Simulation summary

When the Co_W-V_Se defect pair in a free-standing 2H-WSe2 monolayer is calculated with r2SCAN+rVV10 (remark: not checked against measurements), the complex binding energy for neutral defects (isolated defects minus complex) is 1.49 eV.